Within DFT-r2SCAN, Au4CuCs in Cmmm is found to have a volumetric mass density of 12.29 g/cm³, a ΔE vs. competing phases of 80 meV per atom, a cohesive energy of 3.16 eV per atom and an electronic density of states at the Fermi level N(EF) of 0.22 per eV per atom.

CuPdO2 in Pmna was studied in DFT-r2SCAN, where its volumetric mass density equals 7.25 g/cm³, its ΔE vs. competing phases equals -33 meV per atom and its cohesive energy equals 4.13 eV per atom.